A surface Hf atom (bonded to 7 O; 2.5 Å below the adsorbate-free surface's top heavy atom) beside reacted HCl (split into Cl (on Hf) and H (on O)) on amorphous HfO2 with a surface OH density of 6.7 nm⁻² (coverage 0.84 per nm²) was studied in r2SCAN on r2SCAN+rVV10 geometries (remark: one small patch, and a learned potential made the glass; other products may be lower), where its ground-state Bader charge of Hf equals 2.66 e and its Hf Bader charge (core-hole state, incl. hole charge) equals 2.81 e.